First-principles data

Task: estimate the RPBE//r²SCAN+rVV10 result for the etch step (*Si)3SiH + HF(g) → (*Si)3SiF + H2(g) (HF replacing H) on Si(111):H with one H per top Si (lateral cell area of 1.15 nm²) (remark: not checked against measurements).
Answer: initial-state adsorption energy E_ads (negative values indicate binding) 0.03 eV, ΔEr from isolated reactants to desorbed products -0.85 eV, energy of the adsorbed products relative to the separated reactants, before desorption -0.85 eV and product desorption energy 0.00 eV

Q: What does rev-vdW-DF2//r²SCAN+rVV10 give for the reaction O-AlMe2* + N2H4 → O-AlMe(NHNH2)* + CH4 (co-reactant's ligand exchange; following O-H* + AlMe3 → O-AlMe2* + CH4; the grafted Al is bonded to one O and one OH of the surface) on α-cristobalite SiO2(101) terminated by 4.9 non-geminal single silanol groups per nm² (1.63 nm² slab cell) (remark: not checked against measurements)?
A: The binding energy before reaction (negative if bound) is -1.07 eV, the ΔE_rxn from the separated reactants to the separated products, at the most favourable site found is -1.46 eV and the E(adsorbed products) − E(separated reactants), before desorption is -0.72 eV.